First-principles data

compound, symmetry, system, functional, remark, result
CaGeBr6, Fm-3m, -, SOGGA, -, ΔEf -1.0 eV per atom
C4H10S, "P1, No. 1", -, DD-PBE0, -, computed energy band gap 7.2 eV
DyPo, "R-3m, No. 166", -, r2SCAN, -, total magnetic moment per atom 0.0 μB/atom
PtCuO4, I41md, -, r2SCAN, doubtful, ΔEf -0.5 eV per atom
Al5GaN5Sb, "P3m1, No. 156", "+2.25% (0001) biaxial strain, out-of-plane dimension fixed", BEEF-vdW, -, electronic DOS in a window of about ±0.4 eV centered on the Fermi energy 0.102 states/eV per atom
HfMnPtRh intermetallic, "F-43m, No. 216", -, LAK, -, electronic DOS in a window of about ±0.2 eV centered on the Fermi energy 0.614 states/eV per atom; average Fermi velocity 5.117 10⁵ m/s; spin polarization near EF -17.94 %; highest spin moment of any atom 4.173 μB
YAsTe, "Pnma, No. 62", -, r2SCAN, -, n(193 nm) 1.418; imaginary refractive index (193 nm) 2.209
mercury zinc sulfide HgZn4S5, "I-4, No. 82", -, HSE06, -, ΔEf -0.8 eV per atom
ZrTa2Fe3, P4/mmm, spins ferromagnetic, TM, -, total magnetic moment per atom 0.3 μB/atom
chromium molybdenum carbide CrMoC2, "P-6m2, No. 187", -, MACE-MPA-0 (machine-learned potential), -, arithmetic mean of the Voigt and Reuss shear moduli 141.8 GPa; isotropic Young's modulus in the Voigt–Reuss–Hill (VRH) scheme 371.9 GPa; elastic modulus C11 515.9 GPa; elastic modulus C12 223.3 GPa; elastic modulus C13 213.7 GPa; elastic modulus C33 630.1 GPa
C2I4O2Pt2, C2/c, +1.6% biaxial strain in the (010) plane, rVV10, doubtful, electron band mass 1.42 m_0
MnAu4Zn3 intermetallic, "I4/mmm, No. 139", -, r2SCAN, -, total magnetic moment per atom 0.5 μB/atom